Q: What does a hydrogen-like model (on r²SCAN+rVV10's band mass) give for Bi on Te's site in As2Te2Se (R-3m) (remark: a hydrogen-like estimate)?
A: The acceptor level position above E_v is 0.00 eV and the distance of the deepest charge transition level from the closer band edge is 0.00 eV.

Task: estimate the r²SCAN+rVV10 result for MgHgSn2P4 (I-4).
Answer: computed energy gap 0.98 eV